Cu6TaNbTe8 (space group #115); r2SCAN; shear modulus 23 GPa; Young's modulus E 57 GPa
alpha-ThSi2-type LaSi2 (space group I41/amd); r2SCAN; shear modulus 42 GPa; Young's modulus E 108 GPa
CaLa2C (space group #164); PBEsol; shear modulus 12 GPa; Young's modulus E 32 GPa
CsLaCdTe3 (space group #63); r2SCAN+rVV10; shear modulus 12 GPa; Young's modulus E 29 GPa
Ba8Bi4O3 (space group #139); r2SCAN+rVV10; shear modulus 15 GPa; Young's modulus E 40 GPa
In2V2O7 (space group #12); r2SCAN+U; shear modulus 47 GPa; Young's modulus E 126 GPa
Ba2CuGeSi2 (space group #69); r2SCAN+rVV10; shear modulus 44 GPa; Young's modulus E 105 GPa
Mg2Cu3Ge (space group P63/mmc); r2SCAN; shear modulus 63 GPa; Young's modulus E 157 GPa
LaYTe3 (space group #63); r2SCAN+rVV10; shear modulus 22 GPa; Young's modulus E 58 GPa
TlInS2-III (space group #194); r2SCAN+rVV10; shear modulus 27 GPa; Young's modulus E 70 GPa
RbHfSe2 (space group #164); r2SCAN+rVV10; shear modulus 29 GPa; Young's modulus E 74 GPa
ScV2O4 (space group #141); r2SCAN+U; shear modulus 51 GPa; Young's modulus E 140 GPa
U2NiGe2 (space group #12); r2SCAN; shear modulus 63 GPa; Young's modulus E 156 GPa
Ti4Co25 (space group #217); r2SCAN; shear modulus 72 GPa; Young's modulus E 194 GPa
AuCl2 (space group #2); r2SCAN+rVV10; shear modulus 5 GPa; Young's modulus E 14 GPa
Ba4SiAs4 (space group #218); r2SCAN+rVV10; shear modulus 22 GPa; Young's modulus E 57 GPa
As5Se8 (space group F-43m); r2SCAN+rVV10; shear modulus 7 GPa; Young's modulus E 20 GPa
monoclinic MnV2O6; r2SCAN+U; shear modulus 46 GPa; Young's modulus E 115 GPa
monoclinic As2Te3; r2SCAN+D4; shear modulus 17 GPa; Young's modulus E 41 GPa
CaGaGeH (space group #156); r2SCAN+rVV10; shear modulus 46 GPa; Young's modulus E 110 GPa
LiTl4F5 (space group #2); r2SCAN+rVV10; shear modulus 6 GPa; Young's modulus E 16 GPa
Ga2Al4O9 (space group #12); r2SCAN; shear modulus 101 GPa; Young's modulus E 259 GPa
CaBi2 (space group #63); r2SCAN; shear modulus 19 GPa; Young's modulus E 50 GPa
CaYCuAs2 (space group #186); r2SCAN; shear modulus 48 GPa; Young's modulus E 119 GPa
HfFeCo4 (space group #216); r2SCAN; shear modulus 77 GPa; Young's modulus E 204 GPa
Li2MgIn8 (space group #123); r2SCAN; shear modulus 12 GPa; Young's modulus E 33 GPa
KPd2Pb2 (space group C2/m); r2SCAN; shear modulus 12 GPa; Young's modulus E 33 GPa
CaPdSi (space group #14); r2SCAN; shear modulus 35 GPa; Young's modulus E 90 GPa
Y3Zr5O3N4 (space group #160); r2SCAN; shear modulus 100 GPa; Young's modulus E 254 GPa
Sb16Te3 (space group #166); r2SCAN+rVV10; shear modulus 25 GPa; Young's modulus E 63 GPa
U2Co2In (space group #127); LDA; shear modulus 55 GPa; Young's modulus E 148 GPa
Li5H4 (space group #164); r2SCAN+rVV10; shear modulus 21 GPa; Young's modulus E 52 GPa